Calculated properties

r²SCAN-L gives CsNbCl6 (cesium niobium chloride) (space group R-3) (under 8 GPa pressure) a volume of 22.4 Å³ per atom.